DFT (r2SCAN) gives Zr₄NiPt₃Ge₄ (Pm) a volume of 16.8 Å³/atom.